Computed values

According to PBEsol, CaBi2O6 in P-31m has a formation energy of -1.41 eV per atom.

According to LDA, trigonal AlCo2Ge2 in P-3m1 has a formation energy of -0.41 eV per atom.

At the r2SCAN+D3(BJ) level, tetragonal CdGeRb2Se4 in I-42m shows a formation energy of -0.97 eV per atom.

According to HSE06, cubic NiScYZn in F-43m (remark: doubtful: it includes the strain energy of another functional's geometry) has a formation energy of -0.36 eV per atom.

According to PET-MAD-S 1.6 (machine-learned potential), tetragonal BeCaP4SiSn in I-4 has a formation energy of -0.34 eV per atom.

At the r2SCAN level, orthorhombic CGe5PbSi in Pmm2 shows a formation energy of 0.37 eV per atom.

According to TM, orthorhombic AuC2Sc in Amm2 has a formation energy of 0.33 eV per atom.

At the RPA@r2SCAN level, cubic AsNbRu in F-43m shows a formation energy of -0.53 eV per atom.

According to LDA, tetragonal Cu3GaS4 in I-42m has a formation energy of -0.52 eV per atom.

At the AM05 level, rhombohedral InO6Sc3 in R-3 shows a formation energy of -3.04 eV per atom.

According to PBEsol, GaAl3Sb3As in Pmm2 has a formation energy of -0.16 eV per atom.

At the HSE06 level, Hg4S2SeTe in R3m shows a formation energy of -0.24 eV per atom.